With RPBE-D3(0) on r2SCAN+rVV10 geometries, we obtain for one Ar atom on free-standing graphene with a Stone-Wales defect (remark: r2SCAN+rVV10 missed its lab check on the few such cases measured; bonds of the sheet break open; partly strain, at r2SCAN+rVV10's lattice constant) a permeation TS energy (gas-phase reference) of 14.04 eV and a penetration barrier relative to the physisorption minimum of 14.13 eV.